Calculated properties

PET-MAD-S 1.6 (machine-learned potential) gives a neutral N-site vacancy (V_N) in cubic Ca3 Ga1 N1 (No. 221) (35-atom cell, from the pure elements) a formation energy of 1.1 eV.
DFT-r2SCAN gives a neutral As-site vacancy (V_As) in hexagonal Al1 As1 C2 Nb4 (No. 187) (32-atom cell, from the pure elements) a formation energy of 2.2 eV.
DFT-PBEsol gives a neutral Se vacancy (site 3 of 3) in Hf2Se3Te (P2/m) (24-atom cell, from the pure elements) (remark: doubtful: it includes the strain energy of another functional's geometry) a formation energy of 3.8 eV.
DFT-PBEsol gives a neutral Sn antisite on the Te site (Sn_Te) in orthorhombic Hf1 S2 Sn1 Te2 (No. 74) (24-atom cell, from the pure elements) a formation energy of 0.7 eV.
DFT (LDA) predicts that a neutral Te-site vacancy (V_Te) (next to 4 Bi and 2 In) in tetragonal Bi3 In1 Te4 (No. 139) (40-atom cell, from the pure elements) (remark: doubtful: it includes the strain energy of another functional's geometry) has a formation energy of 1.0 eV.
DFT-PBEsol gives a neutral K-site vacancy (V_K) in monoclinic In1 K2 Na1 P2 (No. 15) (24-atom cell, from the pure elements) a formation energy of 1.9 eV.
PET-OMat-S (machine-learned potential) predicts that a neutral B antisite on the Ga site (B_Ga) in trigonal Al1 B1 Ga1 P3 (No. 156) (54-atom cell, from the pure elements) has a formation energy of 0.3 eV.
DFT-r2SCAN predicts that a neutral C-site vacancy (v_C) (next to 6 V) in trigonal C1 Nb1 Sn1 V1 (No. 164) (32-atom cell, from the pure elements) (remark: doubtful) has a formation energy of 2.2 eV.
DFT-PBEsol predicts that a neutral Ru interstitial in Ca2RuIr3Si4 (P-4m2) (40-atom cell, from the pure elements) (remark: doubtful) has a formation energy of 3.0 eV.
mBEEF gives a neutral Cs vacancy (site 1 of 2) in Cs2SeS2 (Cmc21) (40-atom cell, from the pure elements) (remark: doubtful: it includes the strain energy of another functional's geometry) a formation energy of 2.8 eV.
r²SCAN+D3(BJ)-ATM predicts that a neutral Si antisite on the Nb site (Si_Nb) in monoclinic Ge3 Nb1 Si1 Ti1 (No. 5) (36-atom cell, from the pure elements) has a formation energy of 4.5 eV.
AM05 predicts that a neutral Sn-site vacancy (V_Sn) (6-fold site) in rhombohedral Ge3 N8 Si1 Sn2 (No. 160) (28-atom cell, from the pure elements) (remark: doubtful: it includes the strain energy of another functional's geometry) has a formation energy of 6.9 eV.
DFT-HSE06 gives a neutral Cu-on-Pt antisite in PtPd6Cu (P4/mmm) (32-atom cell, from the pure elements) (remark: doubtful: it includes the strain energy of another functional's geometry) a formation energy of -0.6 eV.
rMS-RPBEl predicts that a neutral Ca-site vacancy (V_Ca) in orthorhombic Ba1 Ca1 S3 Zn1 (No. 63) (36-atom cell, from the pure elements) (remark: doubtful: it includes the strain energy of another functional's geometry) has a formation energy of 7.2 eV.
r²SCAN+SOC predicts that a neutral Ge-on-Si antisite (4-fold site) in HfGe2Si3N8 (C2/m) (56-atom cell, from the pure elements) (remark: doubtful: the cell isn't fully relaxed) has a formation energy of 2.0 eV.
SevenNet-0 (machine-learned potential) gives a neutral Ge-site vacancy (V_Ge) in trigonal Ge1 Si10 Sn1 (No. 156) (48-atom cell, from the pure elements) a formation energy of 2.5 eV.